DFT-r2SCAN predicts that Ni6PtB3 (P21/m) has a Fermi-level DOS including spin-orbit effects of 0.49 per eV per atom and a binding energy per atom relative to free atoms (SOC included) of 5.30 eV/atom. r2SCAN+rVV10 gives BTe (R-3m) a band gap pressure coefficient of -234 meV/GPa, a calculated derivative of the band gap with respect to ln V of 6.38 eV, a calculated logarithmic volume derivative of the minimum direct bandgap of 3.54 eV and a hydrostatic bulk modulus of 27.2 GPa. r2SCAN+U gives V3OF5 (C2/m) an elastic modulus c44 of 30.4 GPa, an elastic modulus c55 of 74.8 GPa, an elastic modulus c66 of 29.1 GPa, an elastic modulus c15 of -16.0 GPa, an elastic modulus c25 of 42.5 GPa and an elastic modulus c35 of -8.1 GPa. r2SCAN+U+rVV10 gives Li₄VBr₆F (Cm) an average Bader volume of Li of 3.7 Å^3, an average Bader volume of V of 10.2 Å^3, an average Bader volume of Br of 37.9 Å^3 and an average Bader volume of F of 16.4 Å^3. r2SCAN+rVV10 predicts that BaCaBi intermetallic (P4/nmm) has a modulus of the calcium nuclear quadrupole coupling e²Qq/h of 0.892 MHz, a frequency of the uppermost Ca NQR line of 0.191 MHz, an EFG tensor eigenvalue V_zz for Bi of 13.1 ×10²¹ V/m², an electric field gradient asymmetry η at the bismuth nucleus of 0.00, a modulus of the bismuth nuclear quadrupole coupling e²Qq/h of 133 MHz and a frequency of the uppermost Bi NQR line of 22.2 MHz. DFT-r2SCAN predicts that La₂InSn intermetallic (Amm2) has an enthalpy of formation of -0.8 eV/atom. r2SCAN+rVV10 gives yttrium bismuth antimonide (Y₃BiSb₂) (Immm) a plasma frequency of 2.22 eV, a v_F,rms of 7.09 ×10⁵ m/s, an interconnect figure of merit ρλ of 72.2 ×10⁻¹⁶ Ω m², a minimum plasma frequency of 2.21 eV, a maximum plasma frequency of 2.23 eV and a product of bulk resistivity and mean free path (ρ_0λ) along the optimal axis of 71.0 ×10⁻¹⁶ Ω m². DFT-r2SCAN gives MnNi₄Pt₄ intermetallic (I4/mmm) an optical dielectric constant (real part, 633 nm) of -10 and a dielectric loss factor ε″ at 633 nm wavelength of 23. DFT-r2SCAN gives neptunium americium oxide (NpAmO₅) (C2/c) a total magnetic moment per atom of 0.6 μB/atom. DFT-r2SCAN gives Rh₅Zn₆ intermetallic (Immm) an imaginary part of the interband dielectric function at 0.5 eV of 70, an imaginary part of the interband dielectric function at 0.75 eV of 37, an imaginary part of the interband dielectric function at 1 eV of 26, an imaginary part of the interband dielectric function at 1.25 eV of 23, an imaginary part of the interband dielectric function at 1.5 eV of 22 and an imaginary part of the interband dielectric function at 2 eV of 16. DFT-r2SCAN gives Nb₃GeB (Cmcm) a (ρλ)_max (worst transport axis) of 26.6 ×10⁻¹⁶ Ω m². DFT-r2SCAN predicts that lanthanum cerium silicide (LaCeSi) (I4/mmm) has a N(E_F) of 1.12 per eV per atom. DFT-r2SCAN predicts that NaAm₃Ti₂Sb₂O₁₄ (C2/m) has a saturation magnetization of 0.76 T. r2SCAN+rVV10 shifted to the HSE06 gap gives K2Li2USe4 (C2/m) a n(589 nm) at 3° from c of 2.12, a refractive index at 589 nm nearly normal to the bc plane of 2.21 and a refractive index along the b axis at 589 nm of 2.36. DFT-r2SCAN predicts that YRhAu2 (I4/mmm) has an average Bader volume of Y of 13.2 Å^3, an average Bader volume of Rh of 19.0 Å^3 and an average Bader volume of Au of 20.2 Å^3. DFT-r2SCAN predicts that NiPd₈Al₂ intermetallic (Immm) has an EFG tensor eigenvalue V_zz for Ni of -4.89 ×10²¹ V/m², an electric field gradient asymmetry η at the nickel nucleus of 0.24, a modulus of the nickel nuclear quadrupole coupling e²Qq/h of 19.1 MHz, a frequency of the uppermost Ni NQR line of 9.67 MHz, an EFG tensor eigenvalue V_zz for Al of 0.37 ×10²¹ V/m² and an electric field gradient asymmetry η at the aluminum nucleus of 0.90.